First-principles data

At the DFT (PBE) level, the (11-20) surface of Pb2CGe (R3m) (8.2 Å film) (remark: doubtful: the cells may differ in a second way, such as a distortion that only some of them made, so their differences needn't come from the stated change) shows a surface formation energy of 0.05 J/m^2.
At the DFT (PBE) level, silver manganese phosphate (P-1) shows an E_f of -1.62 eV atom⁻¹.